Simulation summary

We ran ωB97X-D3(BJ) on gaseous PtO3⁻ (doublet, anion of: platinum trioxide) and found that its shortest Pt-O distance (center to ligand) is 1.747 Å, its longest Pt-O distance (center to ligand) is 1.766 Å, its smallest O-Pt-O angle is 112 degrees and its largest O-Pt-O angle is 124 degrees.
We ran ωB97X-D3(BJ) on gaseous PtO(OH)⁺ (singlet, cation of: hydroxooxoplatinum) and found that its shortest Pt-O distance (center to ligand) is 1.643 Å, its longest Pt-O distance (center to ligand) is 1.737 Å and its O-Pt-O angle is 172 degrees.
When gaseous PtO(OH)2⁻ (doublet, anion of: dihydroxooxoplatinum) is calculated with ωB97X-D3(BJ), the shortest Pt-O distance (center to ligand) is 1.768 Å, the longest Pt-O distance (center to ligand) is 2.005 Å, the smallest O-Pt-O angle is 76 degrees and the largest O-Pt-O angle is 148 degrees.